Computed values

AM05 run on CrB-type SiZr(100) surface, 11.2-Å-thick slab (remark: doubtful: it includes the strain energy of another functional's geometry) finished: surface energy = 2.61 J/m2
BEEF-vdW run on AuCuPdSn2, (11-20) surface slab, slab thickness of about 9 Å, surface indexed in the ordered cell finished: computed band gap = 0.00 eV
HSE06 hybrid DFT run on CdHgSeTe in P-4m2, substitutional As impurity at the Te site (next to 4 Hg), 1 out of 8 finished: substitution energy = 1.37 eV
HSE06 hybrid DFT run on ZrCd3 in Pm-3m, (111) surface, 15.0 Å film (remark: doubtful: it includes the strain energy of another functional's geometry) finished: surface energy = 1.09 J/m2
DFT (PBEsol) run on FeHfNiSi2(100) surface in I-4m2, 3.7-Å-thick slab finished: work function = 4.41 eV
MS2 run on bridgmanite (MgO3Si) in Pnma, substitutional Pb impurity at the Si site, 12.5% Pb substitution finished: computed widest gap near the Fermi level = 3.944 eV, computed gap between filled and empty levels = 3.944 eV [observed: undoped MgO3Si (enstatite, Pbca): band gap = 8.8 eV (300 K, normal-incidence specular reflectance)]
PBEsol+DMFT run on Pd2AgSn2 in P-3m1, (10-10) surface, 3.9 Å film finished: computed band gap = 0.00 eV
DFT-LDA run on Rb3KZn2Ge2 in Pm, neutral H interstitial, 32-atom cell, from the pure elements (remark: doubtful: it includes the strain energy of another functional's geometry) finished: formation energy = 0.06 eV
DFT-LDA run on C2NiYb(010) surface in Amm2, 4.5-Å-thick slab (remark: 4f moments left out) finished: magnetic moment = 0.00 μB/atom
HSE06 hybrid DFT run on Ag4CuIn(010) surface in Amm2, 4.4-Å-thick slab (remark: doubtful: it includes the strain energy of another functional's geometry) finished: surface energy = 0.88 J/m2
r2SCAN+rVV10 run on S in P3_2, Li on a lattice site (site 2 of 2), 1 out of 27 finished: net spin moment of the cell = 1 μB, largest spin moment on one atom = 0.193 μB
PET-OMAD-S (machine-learned potential) run on AuCuZn2(100) surface in Pmmn, 11.0-Å-thick slab finished: surface energy = 1.04 J/m2
SG4 run on Ge2Zn2Zr(110) surface in Cmcm, 11.2-Å-thick slab (remark: doubtful: it includes the strain energy of another functional's geometry) finished: surface energy = 1.53 J/m2
HSE06 hybrid DFT run on NiAsO4 in I41md, (100) surface, 9.3 Å film finished: largest spin moment on one atom = 1.378 μB
SevenNet-l3i5 (machine-learned potential) run on GeNiPd in P4/nmm, neutral N at an interstitial site, 24-atom simulation cell, with respect to the elemental phases (remark: doubtful) finished: formation energy = 2.13 eV
r2SCAN meta-GGA run on NiTi4Zn(110) surface in P4/mmm, 6.3-Å-thick slab finished: density of states within about 0.2 eV of the Fermi level = 0.769 states/eV per atom, spin polarisation near the Fermi level = 24.96 %, largest spin moment on one atom = 1.159 μB
r2SCAN+rVV10+SOC run on Pd2Pt9Sb in P4/mmm finished: density of states within about 0.4 eV of the Fermi level = 1.069 states/eV per atom
r2SCAN meta-GGA run on Mn3RhTe8 in R-3m, isolated sheet, 2 monolayers finished: magnetic moment = 0.72 μB/atom
MACE-MPA-0 (machine-learned potential) run on CuPt2Zn in R-3m finished: volume = 14.4 Å³/atom
GW (G0W0@r2SCAN) run on CaFeO2Cl in C2/m (remark: not the ground state) finished: computed widest gap near the Fermi level = 3.189 eV, computed gap between filled and empty levels = 3.189 eV
mBEEF run on ordered InAs0.75Sb0.25 in P-4m2, substitutional S impurity at the As site (site 2 of 2), 1 out of 12 (remark: doubtful: it includes the strain energy of another functional's geometry) finished: substitution energy = -0.22 eV
HSE06 hybrid DFT run on Hf5Te4 in I4/m, Sc substituting for Hf (13-fold site), 1 in 15 finished: density of states within about 0.4 eV of the Fermi level = 0.480 states/eV per atom
vdW-DF2 run on layered perovskite O4RuSr2 in I4/mmm, substitutional Sc impurity at the Sr site, 1 out of 10 finished: density of states within about 0.4 eV of the Fermi level = 0.495 states/eV per atom
HISS run on Mo2O9Zn3 in P2_1/m, substitutional Ag impurity at the Mo site (site 2 of 2), 1 out of 4 (remark: doubtful) finished: computed widest gap near the Fermi level = 1.554 eV, computed gap between filled and empty levels = 1.554 eV, net spin moment of the cell = 1 μB, largest spin moment on one atom = 0.716 μB
DFT (PBEsol) run on Sn2SeSO10 in C2 finished: formation energy = -1.26 eV/atom
HSE12 run on Al3NbRu6Ti2 in C2/m, neutral Al antisite on the Ti site, simulation box of 24 atoms finished: density of states within about 0.4 eV of the Fermi level = 0.333 states/eV per atom
MACE-MPA-0 (machine-learned potential) run on Al3Cu2Hf2NiSc in Amm2 finished: formation energy = -0.52 eV/atom
DFT (PBEsol) run on CuAu-ordered CuInS2 in P-4m2 finished: shear modulus (Hill average) = 26.50 GPa, Young's modulus (Hill average) = 71.29 GPa, elastic constant C11 = 124.4 GPa, elastic constant C12 = 41.57 GPa, elastic constant C13 = 65.08 GPa
r2SCAN meta-GGA run on CuPt in Pm-3m finished: lattice constant a = 2.991 Å, density = 16.05 g/cm³, mean distance to the nearest neighbour = 2.590 Å, mean distance from Pt to its 8 nearest neighbours = 2.590 Å [observed: CuPt (hongshiite, R-3m): density = 15.75 g/cm³]
DFT (PBEsol) run on CaGaGeRh2(100) surface in I4mm, 6.2-Å-thick slab finished: density of states within about 0.2 eV of the Fermi level = 0.640 states/eV per atom
optPBE-vdW run on Al8MoW2 in C2/m, substitutional In impurity at the Al site (next to 7 Al and 5 W), 1 out of 24 (remark: doubtful: it includes the strain energy of another functional's geometry) finished: substitution energy = 1.42 eV
MACE-MPA-0 (machine-learned potential) run on tetragonal OPd in P4_2/mmc, neutral missing O atom, 32-atom host supercell, O-rich regime finished: formation energy = 2.81 eV